DFT results

an antiparallel bilayer of HfSe2 midway between AbC AcB and AbC BaC stacking, sites lettered from the bottom, anions in capitals, doped by two symmetric gates, carriers at 300 K, atoms held fixed
functional: r²SCAN+rVV10
remark: not checked against measurements
electronic free energy relative to AbC AcB stacking with 3×10¹³ electrons per cm²: 12.67 meV per unit cell

an antiparallel bilayer of HfS2 midway between AbC AcB and AbC BaC stacking, sites lettered from the bottom, anions in capitals, doped by two symmetric gates, carriers at 300 K, atoms held fixed
functional: rev-vdW-DF2 with spin-orbit coupling
remark: not checked against measurements
electronic free energy relative to AbC AcB stacking with 3×10¹³ electrons per cm²: 11.59 meV per unit cell